compound; symmetry; system; functional; remark; specific surface energy [J/m2]
hR24-WB3; R-3m; (10-14) surface; r2SCAN; -; 3.40
HfTi2O6; Pbcn; (012) surface; r2SCAN; -; 1.31
Ta8MoGa2Sn; C2/c; (11-2) surface; r2SCAN; -; 2.23
Ir2Si(110) surface; Fm-3m, cubic; -; r2SCAN; -; 2.22
Cu20Ge3Si3(10-11) surface; R3m, rhombohedral; -; r2SCAN; -; 1.35
ZnCo2Se4; P3m1; (0001) surface; r2SCAN+rVV10; -; 0.17
Ag3Sn2Si3P6(321) surface; I-43m, cubic; -; r2SCAN+rVV10; may be polar; 1.11
La3TeI7(10-10) surface; P3m1, trigonal; -; r2SCAN+rVV10; -; 0.34
SrFe2O4(010) surface; Cmc21, orthorhombic; -; r2SCAN; -; 1.27
GaSbO4(310) surface; I41md, tetragonal; -; r2SCAN; -; 1.53
Zr8Re; C2/m; (10-1) surface; r2SCAN; -; 1.67
CaFe2As2(103) surface; I4/mmm, tetragonal; -; r2SCAN; -; 0.68
TiTaO3N(10-1) surface; P21, monoclinic; -; r2SCAN; -; 1.26
rutile HfO2(100) surface; P42/mnm, tetragonal; -; r2SCAN; -; 1.49
Na6LiSc14As7S14(0001) surface; R3, rhombohedral; -; r2SCAN+rVV10; may be polar; 0.69
BaSn7S8(2-1-13) surface; R3, rhombohedral; -; r2SCAN+rVV10; -; 0.44
YAlSeS2(111) surface; Pnma, orthorhombic; -; r2SCAN+rVV10; -; 0.79
Zr2Co2SnTe(103) surface; I-42d, tetragonal; no spin; r2SCAN+rVV10; -; 2.13
Ca2TiGeO6(01-12) surface; R3, rhombohedral; -; r2SCAN; -; 0.95
AgInGeSe4(100) surface; I-4, tetragonal; -; r2SCAN+rVV10; -; 0.71
La3Ti4Si2N11(111) surface; P4bm, tetragonal; -; r2SCAN; -; 1.44
Au3Sn2Si3P6(110) surface; I-43m, cubic; -; r2SCAN; may be polar; 0.70
V2H; C2/m; (11-1) surface; r2SCAN; -; 2.17
Nb2RhB2(101) surface; P4/mnc, tetragonal; -; r2SCAN; -; 2.63